{"compound": "HgSbTeI(010)", "space_group": "Cm, monoclinic", "system": "4.2 Å thick film", "method": "LDA", "calculated VBM–CBM gap [eV]": 1.69}
{"compound": "SrBiO3", "system": "(11-20) film, about 12 Å thick (on the ordered crystal's own axes), with Se for the outermost O", "method": "r2SCAN", "EA [eV]": 5.21}
{"compound": "NbHf₃N₄(11-20)", "space_group": "R-3m, rhombohedral", "system": "4.7 Å thick film", "method": "optPBE-vdW", "vacuum work function [eV]": 3.96}
{"compound": "IrCr(101)", "space_group": "P4/mmm, tetragonal", "system": "8.6 Å thick film", "method": "WC", "density of states within about 0.2 eV of the Fermi energy [states/eV per atom]": 1.046}
{"compound": "Hg₄S₃Te", "space_group": "Pm, monoclinic", "method": "PET-MAD-S 1.6 (machine-learned potential)", "volume per atom [A^3/atom]": 28.3}
{"compound": "Ga₄CaO₇", "space_group": "C2/c, monoclinic", "system": "Pb atom occupying a Ga lattice site (PbGa) (site 2 of 2), 1 in every 8 substituted", "method": "r2SCAN0", "remark": "doubtful", "calculated largest eigenvalue gap in the neighborhood of the Fermi level [eV]": 2.002}
{"compound": "BaRhBiO6", "space_group": "P312", "system": "neutral Ba interstitial, 27-atom cell", "method": "r2SCAN", "net spin magnetic moment per cell [Bohr magnetons]": 4, "highest spin moment of any atom [Bohr magnetons]": 0.710}
{"compound": "RbC2O2", "space_group": "P-1", "system": "As substituting for C, 1 in 12", "method": "r2SCAN", "calculated largest eigenvalue gap in the neighborhood of the Fermi level [eV]": 1.946, "calculated occupied-unoccupied gap [eV]": 0.711}
{"compound": "TaWSe2Te2", "space_group": "P3m1", "system": "neutral Ta vacancy (next to 3 Se and 3 Te), 36-atom cell, from the pure elements", "method": "r2SCAN+rVV10", "formation enthalpy [eV]": 3.02}
{"compound": "MoHfN", "space_group": "P3m1, trigonal", "system": "neutral vacancy on the N sublattice (VN), 27-atom cell, μi = μi(pure element)", "method": "HSE06", "remark": "doubtful: it includes the strain energy of another functional's geometry", "formation enthalpy [eV]": 2.56}
{"compound": "TaHfS₂Te₂", "space_group": "P3m1, trigonal", "method": "rev-vdW-DF2", "density of states within about 0.4 eV of the Fermi energy [states/eV per atom]": 0.473}
{"compound": "KNa2P", "space_group": "Pmmn", "system": "(010) surface, 6.4 Å film", "method": "r2SCAN", "calculated VBM–CBM gap [eV]": 0.72}
{"compound": "AlCuSSe(010)", "space_group": "Cc, monoclinic", "system": "3.8 Å thick film", "method": "LDA", "calculated smallest direct gap [eV]": 2.591}
{"compound": "Nb₃KRb₂O₉", "space_group": "P3m1, trigonal", "method": "LDA", "remark": "doubtful: it includes the strain energy of another functional's geometry", "formation energy referenced to the R3m phases of KNbO₃ and RbNbO₃ [meV atom⁻¹]": 1.476}
{"compound": "BaPtBi3", "space_group": "Pmn21", "method": "r2SCAN+D3(BJ)", "volume per atom [A^3/atom]": 30.7}
{"compound": "MnSbS2Cl", "space_group": "Pnma", "system": "(010) surface, 5.7 Å film", "method": "sX-LDA", "remark": "not the ground state", "EA [eV]": 4.85}
{"compound": "Sr2LaNbN4", "space_group": "Pmn21", "system": "neutral N vacancy (site 1 of 3), 32-atom cell", "method": "PBEsol", "remark": "doubtful: differences from other cells or methods may come from unequal k-meshes, smearings or other settings", "highest spin moment of any atom [Bohr magnetons]": 0.033}
{"compound": "Y3Au2Ga", "space_group": "P4/mmm", "method": "HSE06", "density of states within about 0.4 eV of the Fermi energy [states/eV per atom]": 0.453}
{"compound": "perovskite CrInO₃", "method": "HSE06", "remark": "not the ground state", "volume per atom [A^3/atom]": 10.4}
{"compound": "VYGe(100)", "space_group": "P4/nmm, tetragonal", "system": "3.9 Å thick film", "method": "r2SCAN", "spin polarization ratio near the Fermi energy [%]": 46.42}
{"compound": "beta-TiAl₂O₅", "system": "Ni atom occupying an Al lattice site (NiAl), 25% Ni substitution", "method": "PBEsol", "remark": "doubtful", "calculated largest eigenvalue gap in the neighborhood of the Fermi level [eV]": 0.432}
{"compound": "InYGeS₄", "space_group": "P2₁, monoclinic", "system": "Zr atom occupying an Y lattice site (ZrY), 1 in every 4 substituted", "method": "HSE06", "ΔE_sub [eV]": 2.12}
{"compound": "IrCo₃Ce₂B₄C₂", "space_group": "C222, orthorhombic", "method": "r2SCAN", "density of states within about 0.4 eV of the Fermi energy [states/eV per atom]": 0.773, "formation energy referenced to the I4/mmm phases of CeIr₂B₂C and CeCo₂B₂C [meV atom⁻¹]": -3.011}
{"compound": "Ca2YZn3", "system": "(110) film, about 8 Å thick, with Ba for the outermost Ca", "method": "rev-vdW-DF2", "vacuum work function [eV]": 2.84}
{"compound": "AlLiSe₂(010)", "space_group": "Pna2₁, orthorhombic", "system": "4.1 Å thick film", "method": "r2SCAN", "EA [eV]": 2.93}
{"compound": "CuGe₂As₃(010)", "space_group": "Cc, monoclinic", "system": "11.9 Å thick film", "method": "HSE06", "ionisation energy [eV]": 4.74}
{"compound": "GaZr₂C", "space_group": "R3m, rhombohedral", "method": "PBEsol", "density of states within about 0.2 eV of the Fermi energy [states/eV per atom]": 0.399, "mean carrier speed at the Fermi energy [10⁵ m/s]": 4.165, "Hill-averaged shear modulus GH [GPa]": 87.20, "polycrystalline Young's modulus (Hill) [GPa]": 215.0, "elastic stiffness coefficient c11 [GPa]": 271.8, "elastic stiffness coefficient c12 [GPa]": 78.34}
{"compound": "RhBr₃", "space_group": "C2/m, monoclinic", "system": "2D slab, 4-layer", "method": "rVV10", "calculated VBM–CBM gap [eV]": 1.05}
{"compound": "Zn₂Cd₃MgS₆", "system": "(10-10)-oriented slab, thickness ≈ 12 Å, indexed as {11-20} in the underlying hexagonal cell", "method": "PBEsol", "ionisation energy [eV]": 6.18}
{"compound": "Rh₅La₂B₄", "space_group": "Fmmm, orthorhombic", "method": "MS-PBEl", "density of states within about 0.4 eV of the Fermi energy [states/eV per atom]": 0.319}
{"compound": "AgEuP", "space_group": "P6₃/mmc, hexagonal", "system": "Bi atom occupying a P lattice site (BiP), 1 in every 8 substituted", "method": "HSE06", "remark": "doubtful: it includes the strain energy of another functional's geometry", "ΔE_sub [eV]": 0.88}
{"compound": "cubic ReK₂Br₆", "method": "PBEsol", "remark": "not the ground state", "Hill-averaged shear modulus GH [GPa]": 7.01, "polycrystalline Young's modulus (Hill) [GPa]": 18.12, "elastic stiffness coefficient c11 [GPa]": 21.20, "elastic stiffness coefficient c12 [GPa]": 11.16, "elastic stiffness coefficient c44 [GPa]": 8.77, "highest spin moment of any atom [Bohr magnetons]": 2.297}